aluminum nitride, Ir$_\text{Al}$, charge -1, spin 3/2, about C3v symmetry, nucleus: Al with 4 N at 1.89 Å, 5.12 Å from the atom with the most spin; r2SCAN on HSE06 geometries; e²qQ/h of ²⁷Al 0.85 MHz; integrated spin magnetization in the atom's Voronoi volume 0.004 electrons
interstitial O in amorphous In-Ga-Zn oxide (In:Ga:Zn = 4:1:1), at a site where it rests at charge 0 as a peroxide ion, with O bonded to In at 2.32 Å, In at 2.35 Å, Zn at 2.49 Å, and O bonded to In at 2.24 Å, In at 2.27 Å, In at 2.62 Å; DFT (r2SCAN) (remark: a learned potential made the glass; not checked against measurements, and a related check on crystals missed; a single hole may be bound too weakly; one site in one model; includes a lasting rearrangement of the glass); defect correlation energy U_eff -0.55 eV
gallium nitride, (In$_\text{Ga}$ + Li$_\text{i}$) complex, charge +1, atom: N with 1 Li at 1.89 Å, 3 Ga at 1.97 to 1.99 Å and 1 In at 2.12 Å, 1.9 Å from the defect; r2SCAN ΔSCF (remark: such values missed their lab check); E$_B$(N 1s) − E$_B$(N 1s, perfect crystal) 0.40 eV; initial-state component of the nitrogen 1s XPS chemical shift, referenced to the defect-free host 0.46 eV; final-state contribution to the N 1s core-level shift relative to the perfect crystal -0.06 eV
Ti_1 on Ag(110); transition-state theory on r2SCAN+rVV10 (remark: this method missed its lab check on barriers; the adatom is metastable, as it's lower once it enters or rearranges the surface); per-path rate constant for hopping in the direction with the second-lowest barrier at 25 °C 4.7e-10 s⁻¹; per-path rate constant for hopping in the direction with the second-lowest barrier at 100 °C 1.2e-05 s⁻¹; per-path rate constant for hopping in the direction with the second-lowest barrier at 250 °C 1.4 s⁻¹; per-path rate constant for hopping in the direction with the second-lowest barrier at 400 °C 850 s⁻¹
an extra Ni atom in amorphous AlN, charge -1, mean over cells' lowest sites; DFT (r2SCAN) (remark: a learned potential made the glass; charge or spin leaves the guest in some cells); Q$_B$(Ni) -0.66 e; total magnetic moment 1 μB
aqueous conversion of [Ti(C6H13NO3)(OH)2] (distorted octahedral, singlet, ligand bound by 2 alcohol O, 1 alcohol OH and 1 amine N, protonated at coordinated alcohol O) to [Ti(C6H12NO3)(OH)] (trigonal bipyramidal, singlet, ligand bound by 3 alcohol O and 1 amine N), balanced by liquid water; ligand, in any protonation state: triethanolamine; LC-ωPBE-D3(BJ)/SMD//B3LYP-D4 with no outer waters (remark: not checked against measurements); standard Gibbs energy change at 25 °C -19.8 kJ/mol
β-silicon nitride, (B$_\text{Si}$ + Hf$_\text{Si}$) complex, charge 0, spin 1/2, about Cs symmetry, nucleus: Hf with 5 N at 1.97 to 2.62 Å, part of the defect, 2.04 Å from the atom with the most spin; DD-PBE0 on HSE06 geometries (remark: the isotropic part lacks core polarization); ¹⁷⁷Hf Fermi contact hyperfine interaction -25.7 MHz; ¹⁷⁷Hf dipolar HFC A$_{dip}$ (A∥ = A$_{iso}$ + 2A_dip) 4.79 MHz
HfSiO4 (I41/amd), Bi on Hf's site, charge 0, spin 1/2, about D2d symmetry, nucleus: Hf with 8 O at 2.09 to 2.26 Å, 6.6 Å from the atom with the most spin, mean of 4 alike; hybrid DFT (HSE06) (remark: the isotropic part lacks core polarization); ¹⁷⁷Hf Fermi contact hyperfine interaction 3.50 MHz; ¹⁷⁷Hf dipolar HFC A$_{dip}$ (A∥ = A$_{iso}$ + 2A_dip) 0.33 MHz